Relaxed structures from a DFT study of N on Se's site at the Zn core of the 30° Shockley partial in ZnSe (F-43m)

They can include metastable forms and reference structures, such as a clean host or a free molecule. Learned potentials proposed many of the starting structures, and made any amorphous part.

The defect in the dipole's cell (NSe287Zn288, charge -1), relaxed in r2SCAN:
576
Lattice="21.4935 -19.6491 0.9503 20.2659 19.6491 -1.1305 0 0 16.0278" pbc="T T T"
Se 11.007 9.393 -0.537
Zn 27.246 10.252 -0.524
Se 27.24 12.682 -0.485
Se 15.688 6.12 -0.378
Se 22.667 6.133 -0.352
Zn 24.963 6.972 -0.415
Se 17.987 9.388 -0.377
Se 24.941 9.413 -0.432
Zn 13.326 10.21 -0.436
Zn 20.301 10.213 -0.376
Se 13.352 12.684 -0.428
Se 20.313 12.665 -0.353
Zn 15.684 13.477 -0.359
Zn 22.63 13.501 -0.387
Zn 22.731 3.686 -0.27
Zn 18.001 6.931 -0.346
Se 22.664 15.949 -0.317
Zn 18.064 16.756 -0.267
Se 25.299 -0.413 -0.058
Zn 20.621 0.408 -0.082
Zn 27.573 0.459 -0.054
Zn 13.693 0.392 -0.032
Se 16.168 -3.694 0.148
Se 23.131 -3.677 0.095
Zn 18.455 -2.865 0.086
Zn 25.444 -2.873 0.123
Se 27.901 -6.909 0.248
Se 30.304 -3.516 0.233
Se 13.922 -6.975 0.331
Zn 30.223 -6.017 0.323
Zn 11.547 -2.866 0.289
Zn 9.294 -6.152 0.54
Se 9.274 -3.735 0.613
Zn 32.661 -2.351 0.646
Se 37.229 -3.718 0.665
Zn 4.723 -2.852 0.748
Se 39.681 -0.433 0.806
Zn 37.391 0.38 0.847
Se 4.799 -0.402 0.855
N 32.802 -0.384 0.888
Zn 9.389 0.28 1.049
Zn 2.531 0.428 0.953
Se 37.579 2.839 1.064
Zn 5.119 3.679 1.193
Zn 33.075 3.785 1.22
Zn 31.133 0.446 1.286
Se 33.063 6.201 1.275
Se 9.815 2.765 1.366
Se 30.798 2.879 1.411
Zn 7.518 6.911 1.397
Se 12.163 6.054 1.535
Zn 28.427 7.011 1.451
Se 28.413 9.438 1.465
Zn 26.088 13.508 1.532
Zn 12.17 3.543 1.589
Se 26.136 6.155 1.582
Zn 14.476 6.898 1.612
Se 14.488 9.375 1.573
Se 21.466 9.397 1.625
Zn 16.81 10.19 1.624
Zn 23.775 10.229 1.579
Se 16.837 12.652 1.644
Se 23.774 12.671 1.608
Se 16.955 2.853 1.725
Se 23.907 2.857 1.741
Zn 19.253 3.67 1.745
Zn 26.176 3.717 1.653
Se 19.186 6.125 1.664
Zn 21.49 6.948 1.65
Zn 19.158 13.479 1.658
Se 19.208 15.935 1.729
Zn 21.533 16.777 1.701
Se 21.804 -0.416 1.935
Se 28.895 -0.365 1.913
Zn 17.15 0.402 1.917
Zn 24.09 0.411 1.913
Se 14.882 -0.425 1.973
Se 24.248 -16.766 2.107
Zn 19.623 -15.954 2.135
Se 19.637 -3.681 2.098
Se 26.665 -3.659 2.142
Zn 14.976 -2.87 2.139
Zn 21.938 -2.869 2.084
Se 19.698 -13.5 2.209
Se 26.661 -13.499 2.224
Zn 22.021 -12.674 2.189
Se 22.046 -10.214 2.211
Zn 17.414 -9.397 2.25
Zn 24.369 -9.401 2.226
Se 17.388 -6.952 2.229
Se 24.368 -6.936 2.19
Zn 19.693 -6.132 2.18
Zn 26.693 -6.132 2.23
Zn 28.986 -2.848 2.155
Zn 15.118 -12.659 2.295
Se 15.105 -10.222 2.329
Se 29.023 -10.247 2.315
Se 31.355 -6.921 2.341
Zn 12.752 -6.141 2.335
Se 12.706 -3.72 2.286
Zn 31.34 -9.41 2.397
Zn 10.464 -9.399 2.479
Se 10.449 -6.974 2.527
Zn 33.674 -6.093 2.491
Zn 33.828 0.25 2.478
Se 33.717 -3.611 2.551
Zn 8.134 -2.827 2.627
Se 5.828 -3.712 2.735
Zn 36.079 -2.891 2.673
Se 36.166 -0.432 2.816
Zn 40.84 0.414 2.821
Se 1.367 -0.413 2.949
Zn 6.011 0.368 2.866
Se 8.222 -0.466 2.976
Se 34.134 2.759 3.143
Zn 36.413 3.668 3.059
Se 6.26 2.843 3.197
Zn 31.91 7.009 3.291
Zn 8.661 3.511 3.381
Zn 29.608 3.748 3.396
Se 8.671 6.041 3.404
Se 29.603 6.178 3.424
Zn 10.986 6.89 3.514
Se 11.001 9.383 3.463
Zn 27.246 10.251 3.48
Se 27.24 12.68 3.521
Se 13.432 2.803 3.633
Se 15.684 6.112 3.626
Zn 24.962 6.971 3.588
Se 17.985 9.386 3.631
Se 24.94 9.411 3.575
Zn 13.318 10.212 3.56
Zn 20.299 10.211 3.631
Se 13.337 12.691 3.554
Zn 15.674 13.471 3.643
Zn 22.629 13.5 3.622
Se 27.356 2.876 3.651
Zn 15.725 3.645 3.702
Zn 22.731 3.685 3.733
Se 22.666 6.133 3.655
Zn 17.997 6.927 3.66
Se 20.312 12.664 3.657
Se 22.663 15.948 3.694
Zn 18.063 16.765 3.737
Se 20.442 2.855 3.761
Se 11.443 -0.512 3.862
Se 18.332 -0.415 3.938
Se 25.299 -0.419 3.921
Zn 20.617 0.407 3.92
Zn 27.569 0.447 3.857
Zn 13.651 0.327 3.98
Se 20.763 -16.78 4.13
Zn 23.097 -15.952 4.114
Se 23.134 -3.679 4.1
Zn 18.449 -2.864 4.091
Zn 25.448 -2.878 4.121
Se 23.169 -13.491 4.19
Zn 18.549 -12.683 4.219
Zn 25.503 -12.683 4.221
Se 18.566 -10.229 4.246
Se 25.53 -10.214 4.235
Zn 20.881 -9.405 4.214
Se 20.868 -6.949 4.186
Zn 16.214 -6.13 4.233
Zn 23.182 -6.139 4.185
Se 16.159 -3.688 4.151
Se 30.207 -3.618 4.231
Se 16.236 -13.524 4.28
Zn 13.942 -9.402 4.339
Zn 27.861 -9.415 4.301
Se 13.917 -6.969 4.332
Se 27.868 -6.937 4.253
Zn 30.191 -6.106 4.329
Zn 11.564 -2.847 4.328
Se 11.627 -10.214 4.467
Zn 9.29 -6.138 4.551
Se 9.273 -3.727 4.611
Zn 32.561 -2.883 4.583
Se 37.226 -3.717 4.672
Zn 4.722 -2.854 4.759
Se 32.78 -0.406 4.771
Se 39.646 -0.422 4.802
Zn 37.348 0.414 4.834
Se 4.798 -0.404 4.879
Zn 2.53 0.424 4.966
Se 37.562 2.859 5.057
Zn 33.098 3.736 5.141
Zn 5.105 3.679 5.186
Se 33.068 6.169 5.264
Zn 30.757 0.637 5.368
Se 9.895 2.771 5.439
Se 30.758 3.008 5.436
Zn 7.509 6.914 5.375
Zn 28.429 6.998 5.436
Se 12.18 6.096 5.54
Se 28.414 9.429 5.465
Zn 26.094 13.513 5.537
Zn 12.203 3.613 5.587
Zn 26.18 3.711 5.645
Se 26.139 6.149 5.583
Zn 14.494 6.918 5.615
Se 14.49 9.392 5.575
Se 21.467 9.398 5.633
Zn 16.812 10.197 5.63
Zn 23.776 10.232 5.585
Se 16.832 12.659 5.649
Se 23.778 12.676 5.616
Se 16.95 2.855 5.729
Se 23.91 2.854 5.742
Zn 19.248 3.671 5.749
Se 19.184 6.126 5.671
Zn 21.489 6.948 5.657
Zn 19.154 13.483 5.663
Se 19.2 15.939 5.735
Zn 21.527 16.779 5.709
Zn 10.27 0.281 5.768
Se 21.806 -0.418 5.934
Se 28.716 -0.417 5.936
Zn 17.15 0.405 5.928
Zn 24.094 0.41 5.902
Se 14.885 -0.429 5.99
Se 24.239 -16.768 6.116
Zn 19.619 -15.955 6.137
Se 19.635 -3.683 6.101
Zn 21.937 -2.871 6.087
Se 19.696 -13.501 6.215
Se 26.654 -13.501 6.226
Zn 22.02 -12.678 6.197
Se 22.041 -10.219 6.219
Zn 24.364 -9.411 6.235
Se 17.387 -6.953 6.232
Se 24.357 -6.946 6.199
Zn 26.679 -6.15 6.245
Zn 19.692 -6.134 6.184
Se 26.644 -3.677 6.154
Zn 14.985 -2.87 6.157
Zn 28.973 -2.899 6.192
Zn 15.115 -12.662 6.289
Se 29.016 -10.251 6.314
Se 15.103 -10.225 6.331
Zn 17.412 -9.399 6.253
Zn 12.755 -6.157 6.349
Se 12.719 -3.735 6.304
Zn 31.338 -9.437 6.406
Se 31.351 -6.95 6.354
Zn 10.463 -9.402 6.485
Se 10.449 -6.979 6.531
Zn 33.685 -6.167 6.521
Se 33.723 -3.691 6.597
Zn 8.165 -2.86 6.647
Se 5.843 -3.701 6.743
Zn 36.075 -2.905 6.678
Se 36.216 -0.439 6.85
Zn 33.965 0.449 6.834
Zn 40.821 0.415 6.819
Se 8.21 -0.439 6.907
Zn 5.975 0.44 6.877
Se 1.348 -0.411 6.953
Zn 36.458 3.701 7.076
Se 6.27 2.883 7.195
Se 34.137 2.876 7.173
Zn 31.921 6.998 7.285
Zn 8.668 3.624 7.37
Zn 29.566 3.81 7.447
Se 8.662 6.105 7.401
Se 29.595 6.221 7.442
Zn 10.996 6.893 7.531
Se 11.003 9.382 7.478
Zn 27.248 10.248 7.481
Se 27.241 12.679 7.526
Se 13.443 2.834 7.639
Se 15.684 6.123 7.636
Zn 24.965 6.969 7.591
Se 17.983 9.391 7.638
Se 24.942 9.409 7.579
Zn 13.325 10.194 7.579
Zn 20.298 10.214 7.638
Se 13.346 12.667 7.586
Zn 22.627 13.501 7.628
Se 27.338 2.884 7.665
Zn 15.745 3.659 7.715
Zn 22.732 3.683 7.736
Se 22.669 6.13 7.659
Zn 17.999 6.932 7.669
Se 20.308 12.667 7.662
Zn 15.677 13.468 7.656
Se 22.66 15.949 7.699
Zn 18.06 16.76 7.75
Se 20.443 2.854 7.765
Se 11.451 -0.465 7.938
Se 18.339 -0.417 7.943
Se 25.252 -0.426 7.939
Zn 20.622 0.406 7.923
Zn 27.501 0.459 7.907
Zn 13.694 0.392 7.982
Se 20.754 -16.78 8.136
Zn 23.092 -15.954 8.123
Se 23.123 -3.683 8.108
Zn 18.455 -2.866 8.098
Zn 25.435 -2.884 8.134
Se 23.169 -13.493 8.198
Zn 18.557 -12.674 8.226
Zn 25.505 -12.69 8.231
Se 25.528 -10.221 8.244
Zn 20.88 -9.404 8.222
Se 20.862 -6.949 8.193
Zn 16.218 -6.135 8.24
Zn 23.176 -6.142 8.194
Se 16.168 -3.694 8.161
Se 16.24 -13.501 8.288
Se 18.565 -10.223 8.253
Zn 13.945 -9.408 8.346
Zn 27.862 -9.432 8.313
Se 13.922 -6.976 8.343
Se 27.865 -6.949 8.264
Zn 30.189 -6.126 8.341
Se 30.202 -3.627 8.251
Zn 11.547 -2.867 8.303
Se 11.631 -10.221 8.47
Zn 9.295 -6.154 8.555
Se 9.275 -3.737 8.627
Zn 32.553 -2.903 8.604
Se 37.218 -3.718 8.684
Zn 4.72 -2.853 8.763
Se 39.666 -0.427 8.823
Se 4.79 -0.403 8.87
Se 32.779 -0.414 8.872
Zn 37.381 0.41 8.876
Zn 2.519 0.425 8.968
Zn 9.39 0.279 9.064
Se 37.565 2.859 9.075
Zn 5.113 3.674 9.208
Zn 33.081 3.773 9.209
Se 33.067 6.193 9.282
Zn 30.745 0.657 9.406
Se 9.815 2.764 9.381
Se 30.748 3.025 9.448
Zn 7.514 6.899 9.413
Zn 28.421 7.022 9.459
Se 28.413 9.447 9.477
Zn 26.089 13.504 9.544
Zn 12.171 3.543 9.605
Se 12.162 6.053 9.552
Se 26.136 6.157 9.594
Zn 14.474 6.899 9.629
Se 14.484 9.378 9.596
Se 21.468 9.395 9.637
Zn 16.806 10.191 9.64
Zn 23.777 10.226 9.591
Se 23.774 12.668 9.62
Se 16.957 2.854 9.738
Zn 26.167 3.721 9.664
Se 19.188 6.123 9.677
Zn 21.493 6.945 9.663
Se 16.829 12.655 9.662
Zn 19.152 13.481 9.673
Se 19.199 15.938 9.746
Zn 21.527 16.778 9.717
Se 23.901 2.856 9.752
Zn 19.255 3.669 9.758
Se 21.79 -0.42 9.947
Se 28.706 -0.411 9.943
Zn 17.153 0.401 9.93
Zn 24.071 0.412 9.926
Se 14.884 -0.425 9.987
Se 24.241 -16.769 10.122
Se 19.633 -3.683 10.112
Zn 21.935 -2.873 10.1
Zn 19.623 -15.954 10.15
Se 19.696 -13.5 10.223
Se 26.655 -13.505 10.239
Zn 22.019 -12.678 10.204
Se 22.04 -10.218 10.225
Zn 24.363 -9.41 10.242
Se 17.386 -6.952 10.244
Se 24.356 -6.946 10.206
Zn 19.691 -6.134 10.195
Se 26.641 -3.676 10.161
Zn 14.977 -2.87 10.153
Zn 28.969 -2.898 10.219
Zn 15.122 -12.656 10.306
Se 29.016 -10.26 10.331
Se 15.105 -10.22 10.342
Zn 17.414 -9.396 10.264
Zn 12.753 -6.142 10.349
Zn 26.678 -6.149 10.253
Se 12.707 -3.721 10.3
Zn 31.335 -9.435 10.418
Se 31.35 -6.95 10.367
Zn 10.47 -9.403 10.492
Se 10.451 -6.978 10.541
Zn 33.684 -6.165 10.542
Se 33.717 -3.69 10.62
Zn 8.133 -2.828 10.64
Se 5.828 -3.714 10.747
Zn 36.071 -2.905 10.697
Zn 40.822 0.413 10.848
Se 36.214 -0.44 10.873
Zn 6.009 0.367 10.878
Se 8.22 -0.467 10.989
Se 1.353 -0.411 10.966
Zn 33.962 0.442 10.966
Zn 36.459 3.699 11.098
Se 6.26 2.842 11.211
Se 34.135 2.876 11.205
Zn 31.922 7 11.313
Zn 8.66 3.51 11.397
Se 8.67 6.04 11.422
Zn 29.557 3.821 11.47
Se 29.593 6.23 11.454
Zn 10.985 6.89 11.533
Se 11 9.382 11.487
Zn 27.247 10.251 11.497
Se 27.241 12.68 11.534
Se 13.433 2.803 11.648
Se 15.685 6.112 11.64
Zn 24.964 6.971 11.606
Se 17.986 9.385 11.643
Se 24.942 9.411 11.588
Zn 13.318 10.211 11.592
Zn 20.301 10.21 11.643
Se 13.336 12.69 11.616
Zn 22.63 13.499 11.633
Se 27.333 2.889 11.674
Zn 15.726 3.644 11.716
Se 22.669 6.131 11.669
Zn 17.998 6.926 11.672
Se 20.313 12.663 11.667
Zn 15.672 13.475 11.667
Se 22.664 15.947 11.705
Se 20.444 2.854 11.776
Zn 22.733 3.683 11.753
Zn 18.055 16.765 11.76
Se 11.443 -0.512 11.875
Se 25.249 -0.425 11.949
Zn 20.619 0.406 11.942
Zn 27.494 0.464 11.924
Se 18.334 -0.415 11.954
Zn 13.652 0.327 11.993
Se 20.753 -16.78 12.149
Zn 23.091 -15.954 12.129
Se 23.126 -3.683 12.117
Zn 18.449 -2.865 12.106
Zn 25.439 -2.883 12.149
Se 23.167 -13.492 12.205
Zn 18.558 -12.674 12.236
Zn 25.501 -12.684 12.236
Zn 20.882 -9.404 12.231
Se 20.865 -6.949 12.202
Zn 16.214 -6.13 12.248
Zn 23.179 -6.141 12.204
Se 16.159 -3.688 12.166
Se 16.242 -13.503 12.301
Se 18.567 -10.223 12.262
Se 25.528 -10.215 12.251
Zn 27.859 -9.416 12.317
Se 13.918 -6.969 12.347
Se 27.866 -6.938 12.271
Se 30.203 -3.617 12.265
Zn 11.565 -2.846 12.341
Zn 13.945 -9.401 12.356
Zn 30.189 -6.108 12.351
Se 11.632 -10.219 12.482
Zn 9.291 -6.139 12.563
Se 9.273 -3.728 12.624
Zn 32.56 -2.882 12.643
Se 37.216 -3.713 12.7
Zn 4.723 -2.855 12.771
Se 39.639 -0.422 12.841
Se 4.798 -0.404 12.891
Zn 37.338 0.406 12.926
Se 32.784 -0.42 12.978
Zn 2.531 0.426 12.977
Se 37.558 2.856 13.096
Zn 5.106 3.683 13.2
Zn 33.087 3.739 13.264
Se 33.069 6.171 13.3
Zn 30.74 0.654 13.398
Se 30.744 3.022 13.45
Zn 7.512 6.924 13.39
Se 9.897 2.771 13.453
Zn 28.425 7.01 13.484
Se 28.413 9.438 13.489
Zn 12.204 3.613 13.602
Se 12.182 6.097 13.556
Se 26.137 6.154 13.606
Zn 14.497 6.916 13.631
Se 14.495 9.389 13.597
Se 21.468 9.398 13.645
Zn 16.816 10.197 13.644
Zn 23.778 10.232 13.599
Se 23.78 12.676 13.628
Zn 26.095 13.513 13.551
Se 16.951 2.854 13.743
Zn 26.177 3.717 13.687
Se 19.185 6.125 13.684
Zn 21.491 6.948 13.67
Se 16.839 12.656 13.664
Zn 19.159 13.481 13.676
Se 19.206 15.935 13.746
Zn 21.53 16.778 13.721
Zn 10.272 0.282 13.781
Se 23.909 2.856 13.765
Zn 19.25 3.67 13.765
Se 28.7 -0.406 13.943
Zn 17.151 0.404 13.944
Se 14.885 -0.429 14.005
Se 21.806 -0.417 13.96
Zn 24.095 0.411 13.953
Se 24.241 -16.766 14.128
Se 19.635 -3.682 14.117
Zn 21.936 -2.869 14.107
Zn 19.617 -15.956 14.163
Se 19.696 -13.501 14.233
Se 26.657 -13.495 14.24
Zn 22.02 -12.677 14.214
Se 22.044 -10.217 14.234
Se 17.387 -6.953 14.248
Se 24.363 -6.942 14.215
Zn 19.692 -6.133 14.201
Se 26.653 -3.668 14.171
Zn 14.985 -2.87 14.172
Zn 15.117 -12.661 14.321
Se 15.103 -10.224 14.349
Se 29.021 -10.239 14.33
Zn 17.412 -9.398 14.271
Zn 24.367 -9.406 14.252
Zn 26.686 -6.139 14.267
Se 12.719 -3.734 14.318
Zn 28.989 -2.888 14.255
Zn 31.341 -9.412 14.425
Se 31.357 -6.922 14.376
Zn 12.755 -6.155 14.364
Zn 10.465 -9.402 14.499
Se 10.449 -6.978 14.544
Zn 33.676 -6.089 14.571
Se 33.695 -3.613 14.692
Zn 8.165 -2.859 14.66
Zn 36.055 -2.88 14.704
Se 5.844 -3.701 14.755
Zn 40.836 0.415 14.839
Se 8.212 -0.438 14.918
Se 36.13 -0.421 14.91
Zn 5.978 0.443 14.888
Se 1.36 -0.412 14.967
Zn 36.424 3.67 15.121
Se 6.273 2.886 15.207
Se 34.117 2.809 15.251
Zn 31.914 7.006 15.314
Zn 33.79 0.31 15.355
Zn 8.67 3.629 15.383
Se 8.665 6.111 15.414
Zn 29.597 3.777 15.514
Se 29.601 6.198 15.469
Zn 10.998 6.903 15.544
Se 13.444 2.834 15.653
Se 27.351 2.883 15.689
Zn 15.746 3.656 15.729
Se 20.442 2.856 15.782
Se 11.451 -0.464 15.952
Se 18.339 -0.416 15.96
Zn 23.099 -15.947 16.137
Se 20.764 -16.778 16.153
Se 23.176 -13.486 16.213
Zn 18.548 -12.682 16.244
Zn 25.513 -12.676 16.245
Zn 20.88 -9.404 16.237
Se 20.866 -6.948 16.208
Zn 23.18 -6.136 16.209
Se 16.234 -13.521 16.31
Se 18.565 -10.227 16.269
Se 25.543 -10.205 16.258
Zn 27.877 -9.397 16.326
Zn 16.217 -6.135 16.255
Zn 13.944 -9.406 16.364
Se 11.628 -10.215 16.487
